tetragonal Rb₂ZnCo₂S₄ in P4₂/nnm was studied in r²SCAN, where its total magnetic moment per atom equals 0.00 μ_B/atom. Mg5TeSe3S in P1 was studied in a fit to the RPA's screening (on r2SCAN's bands), where its inverse screening length equals 1.14 Å⁻¹.